DFT results

[r2SCAN, with a whole hole] beta-TaON [P21/c]: absorption cross-section at the first N K-edge peak with a full core hole = 1.012 Mb, N K-edge first-peak energy with a full core hole = 399.05 eV, energy of the first inflection in the nitrogen K-edge XANES in the full core-hole (FCH) approximation = 397.0 eV, N K-edge XAS energy at maximum intensity, E_max (FCH) = 401.1 eV